Calculated properties

Q: What does GGA-PBEsol give for orthorhombic SrTaNO2 (Ima2)?
A: The E_onset (α = 10 μm⁻¹) is 2.046 eV, the reflectance R at λ = 589 nm is 27.38 %, the optical constant n at 589 nm is 3.091, the k at 589 nm is 0.538, the optical constant n at 193 nm is 1.859 and the k at 193 nm is 1.163.